Simulation summary

When tricarbonyl(2,3-dimethylbutadiene)ruthenium adsorbed on hydroxylated (1̄11) surface of monoclinic HfO₂ with terminal and bridging OH coverages of 2.3 and 2.3 nm⁻², respectively (1.31 nm² supercell) is calculated with ωB97M-V//r2SCAN+rVV10 (remark: not checked against measurements), the molecular adsorption energy (negative if bound) is -1.11 eV.
When tricarbonyl(trimethylenemethane)ruthenium adsorbed on clean copper (100) surface (1.01 nm² supercell) is calculated with RPBE//r2SCAN+rVV10 (remark: not checked against measurements; the adsorbed molecule has a nearly broken bond), the molecular adsorption energy (negative if bound) is 0.77 eV.
We ran optB88-vdW//r2SCAN+rVV10 on dicobalt hexacarbonyl tert-butylacetylene adsorbed on a full inhibitor layer of aniline (bound by aniline → C6H6N* + ½ H2; 4.5 per nm²), less one molecule per cell, on pristine TiN(100) (1.78 nm² supercell) (remark: not checked against measurements) and found that its molecular adsorption energy (negative if bound) is -1.08 eV.
We ran ωB97M-V//r2SCAN+rVV10 on trihydrido(trimethylamine)aluminium adsorbed on a full inhibitor layer of (dimethylamino)trimethylsilane (bound by SiMe3(NMe2) + H* → SiC3H9* + C2H7N; 2.8 per nm²), less one molecule per cell, on amorphous SiO₂ surface bearing 4.1 OH groups per nm² (1.45 nm² supercell) (remark: not checked against measurements; one patch of a glass that a learned potential made; the slab has a lower form) and found that its molecular adsorption energy (negative if bound) is -0.67 eV.
We ran optB88-vdW//r2SCAN+rVV10 on tetrakis(dimethylamido)hafnium adsorbed on a full inhibitor layer of 1-octanethiol (bound by OctSH → C8H17S* + ½ H2; 6.1 per nm²), less one molecule per cell, on clean tungsten (110) surface (1.48 nm² supercell) (remark: not checked against measurements) and found that its molecular adsorption energy (negative if bound) is -0.80 eV.
We ran rev-vdW-DF2//r2SCAN+rVV10 on bis(ethylcyclopentadienyl)ruthenium adsorbed on a full inhibitor layer of imidazole (bound by imidazole → C3H3N2* + ½ H2; 4.4 per nm²) on bare Ru(0001) (1.57 nm² cell) (remark: not checked against measurements) and found that its molecular adsorption energy (negative if bound) is -0.58 eV.